compound	functional	remark	thermochemical threshold energy at 0 K [eV]
electron-induced loss of a singly charged chlorine cation from gas-phase RuOCl4 leaving neutral RuOCl3 and 2 free electrons	r²SCAN-D4//ωB97X-D3(BJ)	not checked against measurements	14.77
the gas-phase dissociative electron attachment e⁻ + Ti(OEt)2 → Ti(OEt)⁻ + OEt	B2GP-PLYP-D3(BJ)//ωB97X-D3(BJ)	not checked against measurements; a structure keeps a stray imaginary mode	4.39
electron-induced heterolytic cleavage of gas-phase GaH into the Ga cation and the H anion	B2GP-PLYP-D3(BJ)//ωB97X-D3(BJ)	not checked against measurements	8.15
gas-phase dissociative ionization e⁻ + Al(NEtMe)2 → Al(NEtMe)⁺ + NEtMe + 2 e⁻	r²SCAN-D4//ωB97X-D3(BJ)	not checked against measurements	9.65
gas-phase dissociative electron attachment e⁻ + V(iPr)Cl3 → VCl3 + iPr⁻	PBE0-D3(BJ)//ωB97X-D3(BJ)	not checked against measurements	1.98
dissociative attachment (e + RuO → Ru⁻ + O, gas phase)	PBE0-D3(BJ)//ωB97X-D3(BJ)	not checked against measurements; an atom's spin-orbit lowering may be too small	3.89
gas-phase negative ion formation via e⁻ + BCl3(AsH3) → BCl2(AsH3)⁻ + Cl	PBE0-D3(BJ)//ωB97X-D3(BJ)	not checked against measurements	3.51
gas-phase negative ion formation via e⁻ + SiH2FCl → SiH2Cl⁻ + F	r²SCAN-D4//ωB97X-D3(BJ)	not checked against measurements	4.73
gas-phase dissociative ionization e⁻ + InH2(NMe3) → InH(NMe3)⁺ + H + 2 e⁻	r²SCAN-D4//ωB97X-D3(BJ)	not checked against measurements	8.34
gas-phase DEA reaction SiH2F + e⁻ → SiHF + H⁻	r²SCAN-D4//ωB97X-D3(BJ)	not checked against measurements	2.05
gas-phase ion-pair formation e⁻ + TiCl(OMe) → Ti(OMe)⁺ + Cl⁻ + e⁻	r²SCAN-D4//ωB97X-D3(BJ)	not checked against measurements	7.77
the gas-phase dissociative electron attachment e⁻ + SiCl2Br → SiCl2 + Br⁻	B2GP-PLYP-D3(BJ)//ωB97X-D3(BJ)	not checked against measurements	-1.07
reaction HfBr2(g) + e⁻ → HfBr⁺(g) + Br⁻(g) + e⁻	PBE0-D3(BJ)//ωB97X-D3(BJ)	not checked against measurements	8.20
gas-phase dissociative ionization e⁻ + AuMe(PF3) → AuMe + PF3⁺ + 2 e⁻	B2GP-PLYP-D3(BJ)//ωB97X-D3(BJ)	not checked against measurements	12.75
gas-phase electron–SnH(SiH3) collision process yielding the Sn(SiH3)⁺ fragment ion, a neutral H atom and 2 free electrons	PBE0-D3(BJ)//ωB97X-D3(BJ)	not checked against measurements	9.63
dissociative electron attachment to gas-phase WO(NH2)2 forming NH2⁻ and WO(NH2)	r²SCAN-D4//ωB97X-D3(BJ)	not checked against measurements	3.89